r²SCAN+D3(BJ) predicts that a sheet of Pd5BiSe2 in I4/mmm (1 layer) has an E_vac − EF of 4.81 eV.

r²SCAN+rVV10 predicts that a neutral vacant Ir site (VIr) (site 2 of 2) in Ir3Mn in I4/mmm, tetragonal (supercell size: 32 atoms) has an average DOS within approximately ±0.4 eV of the Fermi level of 0.818 states/eV per atom, a total magnetic moment per cell of 0.000 μ_B and a maximum spin magnetic moment on a single atom of 3.673 μ_B.

PET-MAD-S 1.6 (machine-learned potential) gives ZnSc2N in Cmcm, orthorhombic a bulk modulus B0 of 103 GPa.

DFT-PBEsol predicts that ZnSiO3 in Pnma, orthorhombic has a directionally averaged hole effective mass (harmonic mean) of 1.977 m0, a G_VRH of 147.0 GPa, a polycrystalline Young's modulus (Hill) of 371.4 GPa, an ω_max(Γ) of the simulation cell of 815.6 cm⁻¹, a ν_VRH of 0.263 and a polycrystalline P-wave velocity of 9.001 km s⁻¹.

DFT-PBEsol predicts that AlInPSb in P3m1, trigonal has a G_VRH of 26.06 GPa, a polycrystalline Young's modulus (Hill) of 67.88 GPa, an elastic tensor component C11 of 92.49 GPa, an elastic tensor component C12 of 42.45 GPa, an elastic tensor component C13 of 32.08 GPa and an elastic tensor component C33 of 118.3 GPa.

DFT-PBEsol gives Si replacing Al (SiAl) (site 1 of 2) in AlGa2As3 in R3, rhombohedral (on 1 of 8 sublattice sites) (remark: doubtful) a substitutional energy of 1.49 eV.

rev-vdW-DF2 predicts that VSn3Se8 in P-3m1 has an enthalpy of formation of -0.38 eV per atom.

MACE-MPA-0 (machine-learned potential) gives Lu replacing Sc (LuSc) in Zn2AgSc in Fm-3m, cubic (on 1 of 8 sublattice sites) a substitutional energy of 0.08 eV.

vdW-DF-cx gives In replacing Mo (InMo) in MoTiS2Te2 in P-6m2, hexagonal (on 1 of 4 sublattice sites) (remark: doubtful: it includes the strain energy of another functional's geometry) a substitutional energy of 3.25 eV.

r²SCAN+SOC predicts that the (11-20) facet of Mo2WTaP4 in P3m1, trigonal (slab thickness = 6.4 Å) has an average DOS within approximately ±0.2 eV of the Fermi level of 0.763 states/eV per atom.

DFT (LDA) gives the (100) facet of ZnHg3Se4 in I-42m, tetragonal (slab thickness = 9.0 Å) a CBM depth below vacuum of 5.15 eV.

DFT (LDA) gives the (100) facet of gersdorffite-Pca21 (NiAsS) (slab thickness = 11.2 Å) (remark: doubtful: it includes the strain energy of another functional's geometry) a surface energy γ of 0.84 J/m2.